Computed values

According to DFT-r2SCAN, Th16Au15In16 [I-43m] has a volume of 27.6 A^3/atom.
According to r2SCAN+U, under hydrostatic pressure, 2H delafossite copper(I) aluminate has a hydrostatic bulk modulus of 179 GPa.
At the r2SCAN+rVV10 level, the (111) surface of Cu2AuTaTe4 [P-42m] (remark: may be polar) shows a specific surface energy of 0.70 J/m2.
At the DFT-r2SCAN level, ReCoOs2 [Pmmn] shows a ρ_calc of 19.57 g cm⁻³, a cohesive energy (E_coh) of 7.12 eV per atom and an electronic DOS g(EF) of 0.467 per eV per atom.
According to DFT-r2SCAN, Zr3Nb2Ga3B [P63/mcm] has a ΔEf of -0.63 eV per atom.
At the DFT-r2SCAN level, Li4Zn3S5(101) [I-4m2] (another cut of the same face) shows a specific surface energy of 0.56 J/m2.
At the DFT-r2SCAN level, strontium nickelate(001) [Pnma] (spin polarisation off) shows a specific surface energy of 0.77 J/m2.
According to r2SCAN+rVV10, La6PtI10 [P-1] has a volume of 39.9 A^3/atom.
At the r2SCAN+U (on a learned potential's structures, which DFT didn't relax again where its forces were small, with any size correction from that potential's own relaxations) level, NiSnF4 [P-1] (remark: here with no correction for the supercell's size) shows an Em (F vacancy, 3D) of 0.89 eV.
At the DFT-r2SCAN level, TaW3 [Immm] shows a modulus of rigidity of 131 GPa and an elastic modulus of 342 GPa.
According to a search for surface states (r2SCAN), SrSi4O9 [P21] has a calculated portion of the bandgap spanned by surface states of 0.35 eV, a calculated extent of occupied surface states into the band gap of 0.24 eV and a calculated extent of unoccupied surface states into the band gap of 0.11 eV.
At the DFT-HSE06 level, Li4AgAlAs2Se [Cccm] shows a volume of 18.4 A^3/atom.
At the DFT-r2SCAN level, Sr2BiFeSb2O12 [P312] shows a ρ_calc of 5.61 g cm⁻³, a decomposition energy (negative if stable) of 34 meV per atom and a cohesive energy (E_coh) of 4.59 eV per atom.
At the r2SCAN+rVV10 level, WZn3As4 [I-42m] shows a volume of 22.4 A^3/atom.
According to DFT-HSE06, ZnNi3O4 [I4/mmm] has a largest atom-resolved magnetic moment of 1.68 μB, a saturation magnetization of 0.00 T and an energy advantage of parallel spin alignment over the best alternative arrangement of -95 meV per magnetic atom.
At the DFT-HSE06 level, Au4Si5O12 [I-4] shows a calculated band-gap energy of 4.05 eV.
At the r2SCAN+D4 level, La6(NH2)2As5 [C2/m] shows a ΔEf of -1.29 eV per atom.
According to DFT-r2SCAN, Pd11Ag24I [Cm] has a volume of 16.8 A^3/atom.
At the r2SCAN+rVV10 level, stannous sulfide(100) [P213] shows a specific surface energy of 0.38 J/m2.
According to DFT-HSE06, LiCaLaTeO6 [Pc] has a calculated band-gap energy of 5.57 eV.
At the r2SCAN+rVV10 level, GdBi15Te15Se16S [P1] shows a volume of 31.1 A^3/atom.
According to r2SCAN+rVV10, Zr2CuSi2PSe(001) [P4/nmm] has an electron work function of 4.90 eV.
At the DFT-r2SCAN level, the (010) surface of La2Th3O [C2/m] shows a specific surface energy of 1.01 J/m2.
According to DFT-r2SCAN, Rb2Sr2GeNb2O10 [I4/mmm] has a volume of 13.9 A^3/atom.